crystal	symmetry	system	theory	calculated Eg [eV]	experiment
CdO	F-43m	(110) surface, 3.6 Å film	r²SCAN	1.3	bulk CdO (phase not stated): band gap = 0.84 eV (100 K, indirect, thermoreflectance)